DFT results

bare cubic TaN(100), distorted, reaction MoO2Cl2 → MoO2Cl* + Cl*, 10 Pa gas pressure, 1.54 nm² cell by transition-state theory on r²SCAN+rVV10 (remark: this method missed its lab check on sticking probabilities; a higher saddle may lie on the way; a structure isn't fully relaxed; the ideal slab's distortion is peculiar to this cell; the saddle may be that of another motion) -> Arrhenius activation energy at 250 °C, relative to the adsorbed state 0.83 eV, log10 of the attempt frequency for reaction from the adsorbed state in s⁻¹ at 250 °C 12.7, common logarithm of the forward reaction rate coefficient (per second, from the adsorbed state) at 250 °C 4.7, log10 of the forward rate per site in s⁻¹ at 250 °C, ignoring the reverse reaction 4.1
bare (110) face of tungsten, reaction HfCp(NMe2)3 → C11H22HfN3* + H* (by C-H scission; HfCp(NMe2)3 = (cyclopentadienyl)tris(dimethylamido)hafnium) at a full inhibitor layer of aniline (bound by aniline → C6H6N* + ½ H2; 2.0 per nm²), 10 Pa gas pressure, 1.48 nm² cell by transition-state theory on rev-vdW-DF2//r²SCAN+rVV10 (remark: not checked against measurements; its electronic state is in doubt; with estimated vibrations) -> Arrhenius activation energy at 250 °C, relative to the adsorbed state 0.48 eV, common logarithm of the forward reaction rate coefficient (per second, from the adsorbed state) at 250 °C 3.6
Cu2O(100) with 5.6 bridging OH per nm² (a model of copper's native oxide), reaction C5H7O2* + H2 → Hacac + H* at a full inhibitor layer of acetylacetone (enol) (bound by Hacac + OH* → C5H7O2* + H2O; 2.8 per nm²), 1.43 nm² cell, gas at 10 Pa by transition-state theory on rev-vdW-DF2//r²SCAN+rVV10 (remark: r2SCAN+rVV10 missed its lab check on layers' densities and losses; a higher saddle may lie on the way) -> Arrhenius activation energy at 250 °C, relative to the adsorbed state 0.93 eV, common logarithm of the forward reaction rate coefficient (per second, from the adsorbed state) at 250 °C 1.1, log10 of the backward rate constant (s⁻¹) at 250 °C 3.8, log10 of the reactive sticking probability at 250 °C -11.5
amorphous Al2O3 with 7.2 OH/nm², reaction C5H9O2* + H2 → tBuCOOH + H* at a full inhibitor layer of pivalic acid (bound by tBuCOOH + OH* → C5H9O2* + H2O; 3.6 per nm²), 10 Pa gas pressure, 1.11 nm² cell by transition-state theory on r²SCAN+rVV10 (remark: this method missed its lab check on layers' densities and losses; a higher saddle may lie on the way; one patch of a glass that a learned potential made; the slab has a lower form) -> Arrhenius activation energy at 250 °C, relative to the adsorbed state 1.19 eV, log10 of the attempt frequency for reaction from the adsorbed state in s⁻¹ at 250 °C 9.0, common logarithm of the forward reaction rate coefficient (per second, from the adsorbed state) at 250 °C -2.5, log10 of the backward rate constant (s⁻¹) at 250 °C 10.8, log10 of the reactive sticking probability at 250 °C -18.4
amorphous Si3N4 with 4.3 NH2 and 4.3 NH per nm², reaction N-H* + WF6 → N-WF5* + HF at a full inhibitor layer of acetylacetone (enol) (bound by Hacac + NH2* → C5H7O2* + NH3; 3.4 per nm²), less one molecule per cell,, 1.16 nm² cell, gas at 10 Pa by transition-state theory on r²SCAN+rVV10 (remark: not checked against measurements; from a constrained structure, not a true saddle; its edge-sharing tetrahedra may be unusually reactive; one patch of a glass that a learned potential made; the slab has a lower form; with estimated vibrations) -> Arrhenius activation energy at 400 °C, relative to the adsorbed state 1.35 eV, log10 of the attempt frequency for reaction from the adsorbed state in s⁻¹ at 400 °C 12.7, common logarithm of the forward reaction rate coefficient (per second, from the adsorbed state) at 400 °C 2.5, log10 of the backward rate constant (s⁻¹) at 400 °C 12.9, log10 of the reactive sticking probability at 400 °C -10.6
Si0.5Ge0.5(100)(2×1) at 1 ML H coverage (one H on each dimer atom), reaction Ge-H* + SiH2Cl2 → Ge-Cl* + SiH3Cl, 10 Pa gas pressure, 1.22 nm² cell by transition-state theory on optB88-vdW//r²SCAN+rVV10 (remark: r2SCAN+rVV10 missed its lab check on sticking probabilities; one random arrangement of the alloy) -> Arrhenius activation energy at 250 °C, relative to the adsorbed state 1.17 eV, common logarithm of the forward reaction rate coefficient (per second, from the adsorbed state) at 250 °C 1.0, log10 of the backward rate constant (s⁻¹) at 250 °C 1.9, log10 of the reactive sticking probability at 250 °C -11.9
bare (0001) face of ruthenium, reaction Ru(cymene)(chd) → C16H21Ru* + H* (by C-H scission; Ru(cymene)(chd) = (1,3-cyclohexadiene)(p-cymene)ruthenium) at a full inhibitor layer of aniline (bound by aniline → C6H6N* + ½ H2; 1.9 per nm²), less one molecule per cell,, 10 Pa gas pressure, 1.57 nm² cell by transition-state theory on r²SCAN+rVV10 (remark: not checked against measurements; a higher saddle may lie on the way; crowded by its periodic images; with estimated vibrations) -> Arrhenius activation energy at 250 °C, relative to the adsorbed state 0.42 eV, log10 of the attempt frequency for reaction from the adsorbed state in s⁻¹ at 250 °C 13.1, common logarithm of the forward reaction rate coefficient (per second, from the adsorbed state) at 250 °C 9.1
bare (111) face of copper, reaction HfCp(NMe2)3 → C11H22HfN3* + H* (by C-H scission; HfCp(NMe2)3 = (cyclopentadienyl)tris(dimethylamido)hafnium), 10 Pa gas pressure, 0.88 nm² cell by transition-state theory on r²SCAN+rVV10 (remark: this method missed its lab check on sticking probabilities; crowded by its periodic images) -> Arrhenius activation energy at 250 °C, relative to the adsorbed state 0.59 eV, log10 of the attempt frequency for reaction from the adsorbed state in s⁻¹ at 250 °C 15.0, common logarithm of the forward reaction rate coefficient (per second, from the adsorbed state) at 250 °C 9.3
amorphous Ta2O5 with 4.7 OH/nm², reaction Ru(tmm)(CO)3 → Ru(tmm)(CO)2* + CO (Ru(tmm)(CO)3 = tricarbonyl(trimethylenemethane)ruthenium) at a full inhibitor layer of acetic acid (bound by AcOH + OH* → C2H3O2* + H2O; 3.9 per nm²), 10 Pa gas pressure, 1.27 nm² cell by transition-state theory on r²SCAN+rVV10 (remark: not checked against measurements; an unconfirmed saddle; one patch of a glass that a learned potential made; the reference layer relaxed to a lower form; the slab has a lower form; with estimated vibrations) -> Arrhenius activation energy at 250 °C, relative to the adsorbed state 1.77 eV, log10 of the attempt frequency for reaction from the adsorbed state in s⁻¹ at 250 °C 13.2, common logarithm of the forward reaction rate coefficient (per second, from the adsorbed state) at 250 °C -3.9, log10 of the backward rate constant (s⁻¹) at 250 °C 9.0, log10 of the reactive sticking probability at 250 °C -14.1
clean C54-TiSi2(001) surface, reaction Hf(NMe2)4 → C8H23HfN4* + H* (by C-H scission; Hf(NMe2)4 = tetrakis(dimethylamido)hafnium), 10 Pa gas pressure, 1.57 nm² cell by transition-state theory on optB88-vdW//r²SCAN+rVV10 (remark: r2SCAN+rVV10 missed its lab check on sticking probabilities; the slab has a lower form; with estimated vibrations) -> Arrhenius activation energy at 250 °C, relative to the adsorbed state 0.99 eV, common logarithm of the forward reaction rate coefficient (per second, from the adsorbed state) at 250 °C 3.2, log10 of the backward rate constant (s⁻¹) at 250 °C 9.6, log10 of the reactive sticking probability at 250 °C 0.0
amorphous SiO2 with 4.1 OH/nm², reaction O-H* + Mo(PhEt)2 → O-Mo(PhEt)(PhEt·H)* (Mo(PhEt)2 = bis(ethylbenzene)molybdenum) at a full inhibitor layer of (dimethylamino)trimethylsilane (bound by SiMe3(NMe2) + H* → SiC3H9* + C2H7N; 2.8 per nm²), 10 Pa gas pressure, 1.45 nm² cell by transition-state theory on HSE06-D3(BJ)//r²SCAN+rVV10 (remark: not checked against measurements; a spectator ligand has slipped on or left its metal; an unconfirmed saddle; one patch of a glass that a learned potential made; the slab has a lower form; with estimated vibrations) -> Arrhenius activation energy at 250 °C, relative to the adsorbed state 3.86 eV, common logarithm of the forward reaction rate coefficient (per second, from the adsorbed state) at 250 °C -24.4, log10 of the backward rate constant (s⁻¹) at 250 °C 10.1, log10 of the forward rate per site in s⁻¹ at 250 °C, ignoring the reverse reaction -32.5
amorphous HfO2 with 6.7 OH per nm², reaction Hf(NMe2)4 → HfC8H24N4(H)* (in which the surface's O-H bond parts, with what it took from the surface in brackets; Hf(NMe2)4 = tetrakis(dimethylamido)hafnium) at a full inhibitor layer of hexamethyldisilazane (bound by SiMe3(NHSiMe3) + H* → SiC3H9* + SiC3H11N; 2.5 per nm²), 1.19 nm² cell, gas at 10 Pa by transition-state theory on rev-vdW-DF2//r²SCAN+rVV10 (remark: not checked against measurements; one patch of a glass that a learned potential made; with estimated vibrations) -> Arrhenius activation energy at 250 °C, relative to the adsorbed state 0.35 eV, common logarithm of the forward reaction rate coefficient (per second, from the adsorbed state) at 250 °C 7.5, log10 of the forward rate per site in s⁻¹ at 250 °C, ignoring the reverse reaction -4.7
pristine (100) surface of TiN, reaction [C4H10N]* + Ru(tmm)(CO)3 → [C4H10N]Ru(tmm)(CO)2* + CO (Ru(tmm)(CO)3 = tricarbonyl(trimethylenemethane)ruthenium) at a full inhibitor layer of butylamine (bound by BuNH2 → C4H10N* + ½ H2; 5.6 per nm²), 10 Pa gas pressure, 1.78 nm² cell by transition-state theory on rev-vdW-DF2//r²SCAN+rVV10 (remark: not checked against measurements; from a constrained structure, not a true saddle; its electronic state is in doubt; with estimated vibrations) -> Arrhenius activation energy at 250 °C, relative to the adsorbed state 3.96 eV, common logarithm of the forward reaction rate coefficient (per second, from the adsorbed state) at 250 °C -26.9
model native oxide of W: a-WO3, 4.1 OH nm⁻², reaction O-H* + HfCl4 → O-HfCl3* + HCl at a full inhibitor layer of acetic acid (bound by AcOH + OH* → C2H3O2* + H2O; 3.4 per nm²), less one molecule per cell,, 10 Pa gas pressure, 1.46 nm² cell by transition-state theory on r²SCAN+rVV10 (remark: not checked against measurements; a structure isn't fully relaxed; one patch of a glass that a learned potential made; with estimated vibrations) -> Arrhenius activation energy at 250 °C, relative to the adsorbed state 0.91 eV, log10 of the attempt frequency for reaction from the adsorbed state in s⁻¹ at 250 °C 13.1, common logarithm of the forward reaction rate coefficient (per second, from the adsorbed state) at 250 °C 4.4
bare Mo(110), reaction [C5H7O2]* + Mo(PhEt)2 → [C5H7O2]Mo(PhEt)* + PhEt (Mo(PhEt)2 = bis(ethylbenzene)molybdenum) at a full inhibitor layer of acetylacetone (enol) (bound by Hacac → C5H7O2* + ½ H2; 3.3 per nm²), 1.54 nm² cell, gas at 10 Pa by transition-state theory on optB88-vdW//r²SCAN+rVV10 (remark: not checked against measurements; from a constrained structure, not a true saddle; the true top may be higher; with estimated vibrations) -> Arrhenius activation energy at 250 °C, relative to the adsorbed state 1.34 eV, common logarithm of the forward reaction rate coefficient (per second, from the adsorbed state) at 250 °C -0.4, log10 of the reactive sticking probability at 250 °C -15.9